Calculated properties

* GaZnCuS₃ (Cm, no. 8): DFT-LDA (remark: doubtful: it includes the strain energy of another functional's geometry) formation energy per atom -0.7 eV/atom
* SnRhRuY (F-43m, no. 216): PET-MAD-S 1.6 (machine-learned potential) G_VRH 70.18 GPa, VRH Young's modulus 181.5 GPa, elastic tensor component C11 239.9 GPa, elastic tensor component C12 99.76 GPa, elastic tensor component C44 70.25 GPa, Poisson's ratio (Voigt–Reuss–Hill average) 0.293
* NbHf₂C₃ (P-3m1, no. 164): DFT (PBEsol) electronic density of states near the Fermi level (within about 0.4 eV) 0.253 states/eV per atom
* MnSrSb₂ (P4/nmm, no. 129), (101)-oriented surface, t_film = 8.1 Å: r2SCAN meta-GGA (remark: not the ground state) electronic density of states near the Fermi level (within about 0.2 eV) 0.344 states/eV per atom, spin polarization near the Fermi level 56.95 %, maximum local spin moment 3.429 Bohr magnetons